Computed values

Crystal  Space group  Case  Theory  r_min(O–Sb), charge state q = 0 [angstrom]  r_min(O–Sb), charge state q = -2 [angstrom]
Bi3SbTe6  No. 166  O(i), an ordered alloy  DD-RSH-CAM  1.96  2.04